DFT results

In in Im-3m / DFT (r2SCAN) / density of states N(E) averaged over approximately E_F ± 0.2 eV 0.459 states/eV per atom / average v_F 15.45 10⁵ m/s
MgGeO2 in Pnma, (001) surface, 15.1 Å film / SCAN / computed minimum direct band gap 1.858 eV
ClPZr in P3m1, No. 156, Se substituting for Cl, +2.4% (0001) epitaxial strain, dopant fraction 1/9 / PBE+D3(BJ) / energy of substitution 1.62 eV
SSeW in P3̄m1, No. 164, free-standing 2D crystal, 2L / HSEsol / ionization potential 4.95 eV
AgSc, film with its surfaces parallel to the (110) planes, thickness ~10 Å, Mg replacing the outermost Sc atoms / r2SCAN+rVV10 / density of states N(E) averaged over approximately E_F ± 0.2 eV 0.531 states/eV per atom
CoMgO₂ in Pc, No. 7, neutral Mg vacancy, periodic cell with 32 atoms / DFT (r2SCAN) (remark: doubtful: the moment doesn't fit the electron count, so bands are partly filled on this k-mesh) / cell spin magnetic moment 0.703 μB / max. atomic spin moment m_s 2.544 μB
Au5Sn in R32, neutral Sn-on-Au antisite (next to 9 Au and 3 Sn), 24-atom cell, Au-rich / DFT-PBE (remark: doubtful: it includes the strain energy of another functional's geometry) / E_f 0.92 eV
BaO₆SrTi₂ in Fm3̄m, No. 225 / DFT-PBEsol (remark: doubtful: the cell and its end members may not have kept one structure) / alloy formation enthalpy from the Pm3̄m parent compounds SrTiO₃ and BaTiO₃ 7.574 meV/atom